DFT (r2SCAN) gives cubic Au₃Cu (#217) a net magnetic moment μ of 0.00 μB/atom. DFT (r2SCAN) gives hexagonal Au₉Ba₈Bi₉ (#186) a net magnetic moment μ of 0.00 μB/atom. HSEsol gives triclinic Ag₁₅Cd₈InS₈Se₂₄Si₈ (#1) a net magnetic moment μ of 0.00 μB/atom. PBE0 gives rock-salt BaTe a net magnetic moment μ of 0.00 μB/atom. DFT (r2SCAN) predicts that monoclinic Ca₈O₃₁Ta₁₆ (#8) has a net magnetic moment μ of 0.00 μB/atom. DFT (r2SCAN) predicts that Li4Sr4Sb3As (P63/mmc) has a net magnetic moment μ of 0.00 μB/atom. r2SCANh gives Zn16Sn15TeO48 (R3) a net magnetic moment μ of 0.00 μB/atom. DFT (r2SCAN) gives rhombohedral B₄C₂Ti₃ (#166) a net magnetic moment μ of 0.00 μB/atom.